P42/nmc Hf0.5Zr0.5O2 containing 1.56% uncompensated V_O per O site (-2% biaxial strain relative to the polar phase's (111) plane, lowest-energy orientation for this phase, one Hf16Zr16O63 SQS cell) was studied in HSE06 on r2SCAN+rVV10 geometries (remark: not checked against measurements; the tetragonal cell is distorted, and is tetragonal only on average), where its highest filled level relative to the polar Pca21 film's (aligned at the anions) equals 0.02 eV and its lowest empty level relative to the polar Pca21 film's (aligned at the anions) equals -0.08 eV. Li on Ga's site in β-Ga2O3 (space group C2/m) (charge -1, spin 1/2, on the Ga site with 4 O at a mean 1.84 Å, about Cs symmetry, nucleus: Ga with 6 O at 1.84 to 2.13 Å, 4.3 Å from the atom with the most spin, mean of 2 alike) was studied in r2SCAN on HSE06 geometries (remark: the isotropic part lacks core polarization; in a test radical the isotropic part was over 25% off the all-electron value), where its isotropic ⁶⁹Ga hyperfine coupling a equals -8.48 MHz and its axial ⁶⁹Ga hyperfine coupling b (A∥ = a + 2b) equals 0.25 MHz. ZrCp(NMe2)3 adsorbed on GaN(0001), with OH on three in four of the top Ga atoms and H2O on the rest (coverage 0.95 per nm², intact) was studied in r2SCAN+rVV10 (remark: the slab has an unscreened polarization field; the surface is metastable, as it has a lower form), where its net Bader charge on the adsorbate equals 0.03 e and its vacuum level shift on adsorption equals -0.20 eV. An N atom (in C10H26MoN3O; bonded to 2 C and Mo) of the adsorbed product of the step O-Mo(NtBu)2(NMe2)* + H2O → O-Mo(NtBu)(NHtBu)(NMe2)(OH)* (earlier: Mo(NtBu)2(NMe2)2 binds at O-H and loses NMe2 as HNMe2) on α-cristobalite SiO2(101) slab with single (Q3) silanols at a coverage of 4.9 nm⁻² (at a coverage of 0.61/nm²) was studied in r2SCAN ΔSCF on r2SCAN+rVV10 geometries (remark: not checked against measurements; the product may have lower forms), where its core-level N 1s binding-energy shift (relative to N bonded to 2 C and Mo in gaseous Mo(NtBu)2(NMe2)2) equals 1.15 eV, its initial-state part of the N 1s shift (relative to N bonded to 2 C and Mo in gaseous Mo(NtBu)2(NMe2)2) equals 1.87 eV and its final-state (screening) part of the N 1s shift (relative to N bonded to 2 C and Mo in gaseous Mo(NtBu)2(NMe2)2) equals -0.72 eV. The band of the rock of CH3 bonded to three Ru (the lower in wavenumber of 2 such; one mode per cell) at the reacting site before the step Me* + H* → CH4 (earlier: CH4 dissociates at a bond to H) on uncovered (0001) face of ruthenium (cell covering 1.0 square nanometres) was studied in r2SCAN+rVV10 (remark: not checked against measurements), where its infrared intensity (per cell, field normal to the surface) equals 0.0 km/mol. Within r2SCAN+rVV10, an orthorhombic (Pca2_1) HfO2(001) ferroelectric capacitor with Ti-terminated TiC(111) electrodes at zero bias (8-cation-layer film, NaCl-type TiC coherently strained to it, single domain, atomically abrupt interfaces, cubic fluorite as the polarization reference) (remark: this method missed its lab check; includes any change in the interface's bonding) is found to have a change in the electron barrier on polarization switching (pointing away from the electrode minus toward it) of 0.53 eV and an effective screening length of 0.047 Å. Within HSE06, O vacancy with 2 added H atoms near the amorphous La2O3/amorphous SiO2 interface (a-SiO2 side of interface 1, d = 6.0 Å) (remark: one site in one model) is found to have a net spin moment (charge state +1) of 1 μB and a largest Hirshfeld spin of one atom, on Si (charge state +1) of 0.68 μB. Within a mean-field microkinetic model on rev-vdW-DF2 (worse than guessing on published processes), thermal ALD of RuAl on Al-terminated RuAl(100) from [RuCl2(CO)3]2, then Al(C2H5)3 (doses: 10 Pa for 2 s then 100 Pa for 10 s, with 5 s purges) (remark: this model missed its lab check; growth from the precursor alone may be false; the model has no sink for the precursor's carbon, so any that stays limits growth; the cycles deposit an excess of the co-reactant's metal, off the film's composition, with solid Al2O3 favoured; the co-reactant alone keeps depositing its own metal) is found to have a net Al growth per cycle (400 °C) of 11000 atoms/nm². β-Si3N4(0001) with 6.0 OH and 6.0 NH per nm², after replacing 4.0 OH per nm² by Br (1.50 nm² cell) was studied in r2SCAN+rVV10 (remark: the starting surface has a lower form), where its mean Bader charge before the modification (surface Si bonded to 1 Br of the added atoms) equals 3.25 e, its mean Bader charge after the modification (surface Si bonded to 1 Br of the added atoms) equals 3.13 e, its mean length of the intact back bonds to N before the modification (surface Si bonded to 1 Br of the added atoms) equals 1.724 Å and its mean length of the intact back bonds to N after the modification (surface Si bonded to 1 Br of the added atoms) equals 1.711 Å. Within r2SCAN on HSE06 geometries, the S–vacancy complex (S_P–V_In) in cubic InP (space group F-43m) (charge 0, spin 1, about Cs symmetry, nucleus: In with 4 P at 2.54 to 2.56 Å, 2.55 Å from the atom with the most spin, mean of 2 alike) (remark: the ground state is unsure) is found to have a net spin on the atom (in its Voronoi cell) of 0.001 electrons. Within HSE06, the La–O complex (La_Al–O_i) in sapphire (Al2O3) (charge +1, spin 1/2, about C1 symmetry, nucleus: O with 4 Al at 1.82 to 1.99 Å, 2.96 Å from the atom with the most spin) is found to have an isotropic ¹⁷O hyperfine coupling a of -2.71 MHz, an axial ¹⁷O hyperfine coupling b (A∥ = a + 2b) of -2.01 MHz, a quadrupole coupling eQVzz/h of ¹⁷O of 2.67 MHz, a field-gradient asymmetry η of 0.12, a net spin on the atom (in its Voronoi cell) of 0.009 electrons and a net p spin on the atom (in its PAW sphere) of 0.008 electrons. The reaction Ge-Se + HF → Ge-F + H-Se of one molecule with one Ge-Se bond in a-GeSe (attack on Ge bonded to 4 Se, cleaving one typical 2.4 Å bond to Se that bridges 2 Ge at 98°) was studied in r2SCAN+rVV10 (remark: a learned potential made the glass), where its zero-point correction to the energy of the molecule beside the bond before it reacts (relative to the free gas and the empty glass) equals 0.04 eV and its zero-point correction to the reaction energy (from the free gas and the empty glass) equals 0.00 eV.